Simulation summary

[PBE+U] orthorhombic Mn7NiCr4O16 [C222, No. 21]: volume = 11.3 Å³/atom
[DFT (PBEsol)] Hf2WTiO8 [Cmm2], -2.4% uniaxial strain along [001]: volume = 11.5 Å³/atom
[DFT (LDA)] orthorhombic MnZnTe2 [Pnnm, No. 58]: volume = 20.4 Å³/atom
[PET-OMat-S+D3(BJ) (machine-learned potential)] Ca3SSe2 [P-6m2]: volume = 24.6 Å³/atom
[DFT (PBE)] zinc-blende AlP [F-43m]: volume = 20.9 Å³/atom
[PET-MAD-S 1.6 (machine-learned potential)] orthorhombic Ga7AlSb8 [Pmm2, No. 25], -1.6% (001) biaxial strain: volume = 28.5 Å³/atom
[SevenNet-0 (machine-learned potential)] Ni3Ag3Sn2 [Pmm2], +1% biaxial strain in the (010) plane: volume = 16.2 Å³/atom
[DFT (LDA)] GeSiO4 [Cmmm]: volume = 8.5 Å³/atom